r2SCAN+rVV10 predicts that amorphous Sb₀.₃₅Te₀.₂₅Se₀.₄ (remark: a learned potential made the glass) has a material density of 5.453 g/cm³, an elastic modulus of 19.9 GPa, an average bond distance of 2.730 Å and a formation energy relative to the pure elements of -0.106 eV atom⁻¹.

r2SCAN+rVV10 gives amorphous As₀.₄P₀.₁₅S₀.₄₅ (remark: a learned potential made the glass) a material density of 3.195 g/cm³, an elastic modulus of 18.8 GPa, an average coordination number of 2.55, an average bond distance of 2.296 Å and a formation energy relative to the pure elements of -0.0266 eV atom⁻¹.

r2SCAN+rVV10 gives amorphous Si73Ba15La12 oxynitride with 35% N (remark: a learned potential made the glass) a material density of 3.822 g/cm³, an elastic modulus of 103 GPa, an average number of nearest neighbors per cation of 5.00, an average bond distance of 2.129 Å and a formation energy relative to the pure elements of -2.46 eV atom⁻¹.

a learned potential predicts that amorphous silicon lanthanum aluminum oxynitride (La/(Si+La+Al) = 0.36, Al/(Si+La+Al) = 0.22, N/(N+O) = 0.2) has a mass density ρm of 4.293 g/cm³, an atomic density of 71.81 atoms/nm³ and a coordination number averaged over all cations of 5.195.

r2SCAN+rVV10 predicts that amorphous Si₀.₄₅Mg₀.₂₉Al₀.₁₇B₀.₀₉O₁.₅₈ (remark: a learned potential made the glass) has a material density of 2.656 g/cm³, an elastic modulus of 90.1 GPa, an average number of nearest neighbors per cation of 4.23, an average bond distance of 1.773 Å and a formation energy relative to the pure elements of -2.97 eV atom⁻¹.

r2SCAN+rVV10 predicts that amorphous Si54Al26La20 oxide (remark: a learned potential made the glass) has a material density of 3.399 g/cm³, an elastic modulus of 76.1 GPa, an average number of nearest neighbors per cation of 4.63, an average bond distance of 1.925 Å and a formation energy relative to the pure elements of -3.20 eV atom⁻¹.

r2SCAN+rVV10 gives amorphous La₀.₅Bi₀.₃₉Hf₀.₁₁O₁.₅₅ (remark: a learned potential made the glass) a material density of 7.394 g/cm³, an elastic modulus of 61.1 GPa, an average number of nearest neighbors per cation of 5.69, an average bond distance of 2.347 Å and a formation energy relative to the pure elements of -2.77 eV atom⁻¹.

r2SCAN+rVV10 predicts that amorphous As₀.₂₈Te₀.₄₂Se₀.₃ (remark: a learned potential made the glass) has a material density of 5.107 g/cm³, an elastic modulus of 17.3 GPa, an average coordination number of 2.33, an average bond distance of 2.587 Å and a formation energy relative to the pure elements of 0.0531 eV atom⁻¹.

a learned potential predicts that amorphous Ge34As11Ga7S48 has a mass density ρm of 3.594 g/cm³, an atomic density of 40.68 atoms/nm³ and an average coordination number of 2.952.

r2SCAN meta-GGA predicts that amorphous Ti₀.₅₆Ca₀.₃₂Fe₀.₁₂ (remark: a learned potential made the glass) has a material density of 3.152 g/cm³, an average coordination number of 12.0, an average bond distance of 3.171 Å and a formation energy relative to the pure elements of 0.221 eV atom⁻¹.

r2SCAN+rVV10 predicts that amorphous Ti60Nb40 oxide (remark: a learned potential made the glass) has a material density of 4.216 g/cm³, an elastic modulus of 106 GPa, an average number of nearest neighbors per cation of 5.67, an average bond distance of 1.950 Å and a formation energy relative to the pure elements of -3.09 eV atom⁻¹.

r2SCAN+rVV10 predicts that amorphous Ge₀.₅As₀.₁₂Se₀.₁₆S₀.₂₂ (remark: a learned potential made the glass) has a material density of 4.391 g/cm³, an elastic modulus of 40.4 GPa, an average coordination number of 3.13, an average bond distance of 2.419 Å and a formation energy relative to the pure elements of -0.0809 eV atom⁻¹.

r2SCAN+rVV10 predicts that amorphous silicon boron oxynitride (B/(Si+B) = 0.2, N/(N+O) = 0.7) (remark: a learned potential made the glass) has a material density of 2.747 g/cm³, an elastic modulus of 187 GPa, an average number of nearest neighbors per cation of 3.80, an average bond distance of 1.671 Å and a formation energy relative to the pure elements of -1.50 eV atom⁻¹.

r2SCAN+rVV10 gives amorphous In₀.₂Ge₀.₂₅As₀.₀₆Se₀.₄₉ (remark: a learned potential made the glass) a material density of 5.204 g/cm³, an elastic modulus of 33.0 GPa, an average coordination number of 3.30, an average bond distance of 2.598 Å and a formation energy relative to the pure elements of -0.297 eV atom⁻¹.

r2SCAN meta-GGA gives amorphous Fe₀.₅₃Co₀.₃₄Zr₀.₁₃ (remark: a learned potential made the glass) a material density of 7.869 g/cm³, an average coordination number of 12.6, an average bond distance of 2.644 Å and a formation energy relative to the pure elements of 0.00932 eV atom⁻¹.

r2SCAN+rVV10 gives amorphous P15Se55S30 (remark: a learned potential made the glass) a material density of 3.256 g/cm³, an elastic modulus of 10.7 GPa, an average coordination number of 2.16, an average bond distance of 2.243 Å and a formation energy relative to the pure elements of 0.0300 eV atom⁻¹.